Simulation summary

- GaEt3 adsorbed on bare Co(0001), molecular adsorption, coverage 1.19 nm⁻²: rev-vdW-DF2 (remark: at best metastable, as a reacted form is lower in r2SCAN+rVV10) d_min(Ga_ads-Co_surf) 2.54 Å